Task: estimate the r2SCAN+rVV10 result for the band of the rock of CH3 bonded to Si (the highest in wavenumber of 3 such; 3 modes per cell) at the reacting site before the step O-SiMe3* + MgCp2 → O-Mg(C5H5)* + Si(C5H5)Me3 (earlier: SiMe3(NMe2) binds at O-H and loses NMe2 as HNMe2) on OH-terminated α-cristobalite SiO2(101) with 4.9 single Si-OH groups per nm² (lateral cell size 1.6 nm²) (remark: not checked against measurements).
Answer: IR band intensity per simulation cell (electric field along the surface normal) 33 km/mol